Calculated properties

Crystal, Space group, Case, Functional, Remark, Result
"InGaZnO4 (amorphous, low density, 5.53 g/cm³)", -, "O atom (bonded to 1 In, 1 Ga and 2 Zn; to 1 In, 1 Ga and 1 Zn without the defect; 2.24 Å from the defect) at an O vacancy holding one H (charge +1; as H on metal; the missing O was bonded to 1 Ga and 2 Zn; nearest metals Ga at 1.7 Å, Zn at 1.8 Å, Zn at 2.4 Å, Zn at 3.3 Å and Zn at 3.4 Å)", LAK on r2SCAN geometries, such values missed their lab check; a learned potential made the glass, ¹⁷O C_Q -2.22 MHz
4H-Ag, -, r2SCAN structure, r2SCAN+SOC + Boltzmann transport with a constant mean free path, the same calculation in r2SCAN missed its lab check, Hall carrier density at 295 K from the absolute value of the average Hall coefficient 7.75 ×10²² cm⁻³; Hall mobility per nm of mean free path at 295 K 0.936 cm2/V·s
an intermediate of the gas-phase ligand exchange TaI5 + AlCl3 → TaClI4 + AlCl2I, -, "singlet, with both the old and the new bonds", ωB97X-D3(BJ), -, Al–I separation for the bond created by the reaction 2.56 Å; Mayer bond index of the Al-I bond that the reaction creates 0.73
β-Si3N4(0001) surface with 6.0 NH2 and 6.0 NH groups per nm², -, "etch step (*N)2(*NH)SiF + CH2F2(g) → (*N)2SiF2 + *NH(CH2F) (CH2F2 breaking the Si-N back bond (to *NH)), 1.50 nm² cell", HSE06-D3(BJ)//r2SCAN+rVV10, not checked against measurements; other bonds change too, "product energy with respect to the separated reactants 1.85 eV; ΔE_rxn (separated reactants → product, most favourable site found) 2.02 eV"
CH3F adsorbed on Cl-terminated Si(100)-(2×1) with one Cl per dimer atom, -, "coverage 0.85 per nm², intact", r2SCAN+rVV10, -, nearest nonbonded approach of adsorbate F to surface Cl 3.19 Å; largest change in C-F bond length on adsorption 0.005 Å; largest change in C-H bond length on adsorption 0.001 Å
ZnCl2 adsorbed on Ru(0001), -, -, RPBE//rev-vdW-DF2, "the same calculation in rev-vdW-DF2 missed its lab check on binding energies; some starts fell apart, so it may be short-lived", "G_ads (harmonic), 10 Pa, 200 °C 0.32 eV; G_ads (harmonic), 10 Pa, 300 °C 0.54 eV; G_ads (harmonic), 10 Pa, 400 °C 0.76 eV"
Cu, "Fm-3m, cubic", "Mg_Cu–Cl_Cu defect pair, 108-site supercell, 2.51 Å apart, on lattice sites 2.53 Å apart, sharing 4 host neighbours", DFT-r2SCAN, -, shortest Cl-Cu interatomic distance 2.56 Å; off-centre shift of chlorine relative to its lattice site 0.06 Å
sapphire (Al2O3), -, "cerium dopant on an aluminum site, with the pure elements as reservoirs", r2SCAN with HSE06 band edges, not checked against measurements, formation energy with the Fermi level at midgap 2.97 eV; q minimizing the formation energy E_f(q) at EF = Eg/2 above the VBM 1 e